Within r2SCAN+rVV10, BiMe3 adsorbed on α-cristobalite SiO2(101) with 4.9 single silanols per nm² (coverage 0.61 per nm², intact) (remark: this method missed its lab check) is found to have an adsorption energy E_ads (negative = exothermic) of -0.48 eV.